DFT results

## Sc6SnP2S3 (space group C2/m)
DFT (r2SCAN) results
avg. Bader charge (Sc): 1.65 e
avg. Bader charge (Sn): -1.54 e
avg. Bader charge (P): -1.88 e
avg. Bader charge (S): -1.52 e

## RbSc2Br6 (space group C2/m)
r2SCAN+rVV10 shifted to the HSE06 gap results
RI at 589 nm (along b): 0.94
refractive index for 589 nm light polarised at an angle of 8° to the a-axis: 1.70
n(589 nm) nearly ⊥ ab: 1.83